Q: What does r²SCAN+rVV10 give for C10H12BN3O2 (#7)?
A: The computed Eg (direct) is 3.17 eV.

Task: estimate the DFT-r2SCAN result for Hf5NbRh4 (P4/mmm).
Answer: ⟨V_Bader⟩(Hf) 14.2 Å3, ⟨V_Bader⟩(Nb) 20.7 Å3 and ⟨V_Bader⟩(Rh) 21.4 Å3

Q: What does DFT-r2SCAN give for Y2AlSi2 (#71)?
A: The elastic stiffness C11 is 176 GPa, the elastic stiffness C12 is 55.1 GPa, the elastic stiffness C13 is 54.4 GPa, the elastic stiffness C22 is 133 GPa, the elastic stiffness C23 is 61.1 GPa and the elastic stiffness C33 is 188 GPa.

Task: estimate the DFT-r2SCAN result for TaRhIrCu (#216).
Answer: DOS(EF) (with SOC) 0.17 per eV per atom and spin-orbit-corrected cohesive energy E_coh 6.25 eV/atom